## chalcopyrite magnesium silicon diphosphide [I-42d]
HSE06 results
length of lattice vector a: 5.720 Å
cell parameter along the c axis: 10.17 Å
lab value: a = 5.72, c = 10.12 Å (chalcopyrite, 298 K)

## orthorhombic perovskite lanthanum gallium oxide, arsenic at the gallium position, 1 of 8 replaced
HSE06 results
length of lattice vector a: 5.563 Å
lattice parameter b: 7.837 Å
cell parameter along the c axis: 5.534 Å
average bond length at the dopant site (6 nearest neighbors): 2.089 Å
ΔV_atom/V_atom: 2.293 %

## VRuPtNi [Pmmm], titanium at the vanadium position, 1 of 8 replaced
r2SCAN results
length of lattice vector a: 3.567 Å
lattice parameter b: 3.725 Å
cell parameter along the c axis: 3.923 Å
average bond length at the dopant site (12 nearest neighbors): 2.674 Å
ΔV_atom/V_atom: 0.467 %

## La2Pd4As3Te [C222]
PBEsol results
length of lattice vector a: 6.269 Å
lattice parameter b: 6.280 Å
cell parameter along the c axis: 10.21 Å

## Sr3Ga2As4 [C2/c], lanthanum at the strontium position (6-fold site), 1 of 12 replaced
r2SCAN results
length of lattice vector a: 13.51 Å
lattice parameter b: 10.55 Å
cell parameter along the c axis: 6.835 Å
average bond length at the dopant site (6 nearest neighbors): 3.084 Å
ΔV_atom/V_atom: -0.077 %

## CdAs2 [I4122]
HSE06 results
length of lattice vector a: 8.066 Å
cell parameter along the c axis: 4.703 Å
lab value: a = 7.954, c = 4.678 Å (tetragonal, 300 K)

## MnFe3Co4Ni8 [Pmm2]
PBEsol results
length of lattice vector a: 3.489 Å
lattice parameter b: 3.521 Å
cell parameter along the c axis: 13.87 Å

## Rb2CoSe2 [Ibam]
HSE06 results
remark: not the ground state
length of lattice vector a: 7.234 Å
lattice parameter b: 13.74 Å
cell parameter along the c axis: 6.584 Å

## K2NiF4-type calcium orthosilicate, tungsten at the silicon position, 1 of 5 replaced
r2SCAN results
length of lattice vector a: 3.647 Å
cell parameter along the c axis: 11.70 Å
average bond length at the dopant site (6 nearest neighbors): 1.980 Å
ΔV_atom/V_atom: 5.083 %

## Ba4PtO6 [R-3c], niobium at the platinum position, 1 of 4 replaced
r2SCAN results
length of lattice vector a: 10.28 Å
cell parameter along the c axis: 12.76 Å
average bond length at the dopant site (6 nearest neighbors): 2.021 Å
ΔV_atom/V_atom: 1.131 %

## Ba5La3S8 [R-3m], cesium at the barium position (site 2 of 3), 1 of 10 replaced
r2SCAN results
length of lattice vector a: 8.733 Å
cell parameter along the c axis: 21.88 Å
average bond length at the dopant site (6 nearest neighbors): 3.253 Å
ΔV_atom/V_atom: 1.534 %

## CoAuSn2 [P-3m1]
r2SCAN results
length of lattice vector a: 4.089 Å
cell parameter along the c axis: 5.323 Å

## U3As4 [I-43d], niobium at the uranium position, 1 of 12 replaced
PBEsol results
length of lattice vector a: 8.316 Å
average bond length at the dopant site (8 nearest neighbors): 2.782 Å
ΔV_atom/V_atom: -1.780 %

## tetragonal strontium molybdate(VI), scandium at the strontium position, 1 of 4 replaced
r2SCAN results
length of lattice vector a: 5.265 Å
cell parameter along the c axis: 11.57 Å
average bond length at the dopant site (8 nearest neighbors): 2.317 Å
ΔV_atom/V_atom: -8.586 %

## KRb2Pb2Cl8 [P-1]
r2SCAN results
length of lattice vector a: 8.635 Å
lattice parameter b: 9.056 Å
cell parameter along the c axis: 9.305 Å
density ρ: 2.768 g/cm³
mean nearest-neighbour (NN) spacing: 2.859 Å
mean nearest-neighbour (NN) distance of lead for a coordination number of 6: 2.830 Å

## BaScCuSe3 [Cmcm], bismuth at the selenium position (6-fold site), 1 of 18 replaced
r2SCAN results
length of lattice vector a: 4.070 Å
lattice parameter b: 14.01 Å
cell parameter along the c axis: 10.31 Å
average distance from the dopant site to its nearest neighbor: 2.602 Å
ΔV_atom/V_atom: 1.371 %